Simulation summary

According to B3LYP-D4/C-PCM, Si(OH)F$_2$-CH$_3$(aq) (pre-attack state, target bond denoted by the dash) has a Si-C distance (bond to the leaving group) of 1.822 Å.
At the B3LYP-D4/C-PCM level, the first transition state in the aqueous cleavage of the Si-C bond of Si(CH3)3-CH3 (a cluster model of a low-k organosilicate) by water (3 further explicit waters, in pure water, dissociative path; at this point: Si-C breaks and H transfer) shows a Si-C distance (bond to the leaving group) of 2.270 Å and a magnitude of the imaginary frequency of 181 cm-1.
At the ωB97X-D3(BJ) level, the reactant complex for Al(CH$_3$)$_3$ + cyclo[NHSiH$_2$NHSiH$_2$] → Al(NHSiH$_2$NHSiH$_2$CH$_3$)(CH$_3$)$_2$ in the gas phase (singlet; second reactant: a molecular model of a silazane ring of two Si; surface modeled: silicon nitride) shows a Si-C distance (bond that the reaction forms) of 3.55 Å and a Si-C Mayer bond order (bond that the reaction forms) of 0.00.
At the B3LYP-D4/C-PCM level, the first transition state in the aqueous cleavage of the Si-C bond of Si(OH)3-CH=CH2 (a cluster model of a low-k film, as made or after a plasma) by HF (3 further explicit waters, etchant at 1 mol/L, associative path; at this point: Si-F forms and H transfer) shows a Si-C distance (bond to the leaving group) of 1.861 Å, a magnitude of the imaginary frequency of 159 cm-1, a Si-F distance (forming bond) of 2.155 Å and an angle between the forming bond and the bond to the leaving group of 82 degrees.
At the B3LYP-D4/C-PCM level, Si(OH)$_3$-CH$_2$SiH$_3$(aq) (pre-attack state, target bond denoted by the dash) shows a Si-C distance (bond to the leaving group) of 1.842 Å.
At the ωB97X-D3(BJ) level, gaseous Si(CF3)Cl3⁺ (doublet, cation of: trichloro(trifluoromethyl)silane) shows a Si-C distance of 2.479 Å, a Si-Cl distance (center to ligand) of 1.963 Å, a C-Si-Cl angle of 97 degrees and a Cl-Si-Cl angle of 118 degrees.
At the B3LYP-D4/C-PCM level, the first transition state in the aqueous cleavage of the Si-C bond of Si(CH2SiH3)2(OH)-CH2SiH3 (a cluster model of SiC or SiCO) by OH⁻ (3 further explicit waters, etchant at 1 mol/L, associative path; at this point: Si-O forms) shows a Si-C distance (bond to the leaving group) of 1.883 Å, a magnitude of the imaginary frequency of 130 cm-1, a Si-O distance (forming bond) of 2.458 Å and an angle between the forming bond and the bond to the leaving group of 81 degrees.
At the PBE0-D3(BJ) level, gaseous SiMe3 shows a Si-C distance (centre to ligand) of 1.879 Å, an intrinsic atomic orbital charge on the central Si of 0.85 e and a Bader charge on the central Si of 2.10 e.
At the ωB97X-D3(BJ) level, the reaction of Zn(C$_2$H$_5$)$_2$ with Si$_2$H$_6$ to form Zn(C$_2$H$_5$)(SiH$_3$) and SiH$_3$CH$_2$CH$_3$ in the gas phase shows a Si-C distance (new bond in the second product) of 1.87 Å, a Si-C Mayer bond order (new bond in the second product) of 1.06 and a Hirshfeld charge on the Si in the second product of 0.30 e.
According to ωB97X-D3(BJ), the saddle point for the gas-phase Zn(C$_2$H$_5$)$_2$ + Si$_2$H$_6$ → ZnH(C$_2$H$_5$) + CH$_3$CH$_2$SiH$_2$SiH$_3$ ligand-exchange reaction (singlet pathway) has a Si-C distance (forming bond) of 2.29 Å and a Si-C Mayer bond order (forming bond) of 0.53.
At the ωB97X-D3(BJ) level, the Rh(CH$_2$CHCH$_2$)$_3$ + Si$_2$H$_6$ → Rh(CH$_2$CHCH$_2$)$_2$(SiH$_3$) + SiH$_3$CH$_2$CHCH$_2$ silylation transition state in the gas phase (singlet pathway) shows a Si-C distance (forming bond) of 2.08 Å and a Si-C Mayer bond order (forming bond) of 0.74.
At the B3LYP-D4/C-PCM level, the second intermediate in the aqueous cleavage of the Si-C bond of Si(OH)F2-CH2SiH3 (a cluster model of SiC or SiCO) by HF2⁻ (3 further explicit waters, etchant at 1 mol/L, associative path; at this point: adduct) shows a Si-C distance (bond to the leaving group) of 1.857 Å.